According to DFT-r2SCAN, ordered AgHg0.5Zn0.5F3 (P2_1/c, #14) has a mean Bader atomic volume of silver of 18.5 Å3, a mean Bader atomic volume of mercury of 17.3 Å3, a mean Bader atomic volume of zinc of 8.3 Å3 and a mean Bader atomic volume of fluorine of 12.7 Å3.
At the DFT-r2SCAN level, the Ti-Fe-Pd compound Ti3FePd12 (P4/mmm, #123) shows a mean Bader atomic volume of titanium of 9.5 Å3, a mean Bader atomic volume of iron of 11.2 Å3 and a mean Bader atomic volume of palladium of 16.3 Å3.
At the DFT-r2SCAN level, the Sr-Ni-Ir-Ga compound Sr2NiIr3Ga4 (P-4m2, #115) shows a mean Bader atomic volume of strontium of 17.2 Å3, a mean Bader atomic volume of nickel of 15.8 Å3, a mean Bader atomic volume of iridium of 25.8 Å3 and a mean Bader atomic volume of gallium of 14.8 Å3.
At the DFT-r2SCAN level, the yttrium cobalt germanide YCoGe (Pnma, #62) shows a mean Bader atomic volume of yttrium of 15.2 Å3, a mean Bader atomic volume of cobalt of 16.3 Å3 and a mean Bader atomic volume of germanium of 22.1 Å3.